Simulation summary

CaHf$_2$Ir$_2$ in Fmmm, orthorhombic / HSE12s / density of electronic states g(E) within roughly 0.4 eV on either side of the Fermi level 0.515 states/eV per atom
Hf$_3$Zr$_5$Al$_4$ in Cm, monoclinic / PET-OMat-S (machine-learned potential) / atomic volume 20.9 Å³/atom
HfRuC in P$\bar{6}$2m, hexagonal / LAK / density of electronic states g(E) within roughly 0.2 eV on either side of the Fermi level 0.469 states/eV per atom
L12 PtPd3 in Pm-3m, -3% biaxial strain in the (001) plane / EAM (force field) / softest optical mode frequency at q = 0 (negative if unstable) 103.8 cm-1
Hf3AgGa2 in P4/mmm / PBEsol / density of electronic states g(E) within roughly 0.2 eV on either side of the Fermi level 0.685 states/eV per atom / Hill shear modulus 56.01 GPa / VRH-averaged elastic modulus E 146.0 GPa / single-crystal elastic constant C11 178.7 GPa / single-crystal elastic constant C12 93.47 GPa / single-crystal elastic constant C13 94.01 GPa
Sc$_3$NiIn$_2$ in P4/mmm, tetragonal / r²SCAN / E$_{form}$ -0.54 eV per atom
LaIrPt in Imma, on the lattice of LaIrNi / MS-B86bl / density of electronic states g(E) within roughly 0.2 eV on either side of the Fermi level 0.597 states/eV per atom
SrCuGa in P6$_3$/mmc, hexagonal / r²SCAN / basal-plane ρ$_e$-ph at 300 K 19.17 uOhm cm / c-axis electron-phonon resistivity at 300 K 33.99 uOhm cm / electron-phonon coupling constant λ 0.563 / electronic mean free path at T = 300 K 5.024 nm
AuO$_2$F$_6$ in P$\bar{1}$, triclinic / vdW-DF-C09 / highest spin moment of any atom 0.515 μB
La$_4$Si$_3$GeO$_{14}$ in Pm, monoclinic / PBEsol / computed band gap 4.50 eV
TaPtCu$_4$ in F$\bar{4}$3m, cubic / SevenNet-l3i5 (machine-learned potential) / E$_{form}$ -0.18 eV per atom
RbLiMgS$_2$ in I$\bar{4}$m2, tetragonal, in the CsLiMgS$_2$ lattice / CAM-B3LYP / computed minimum direct band gap 7.096 eV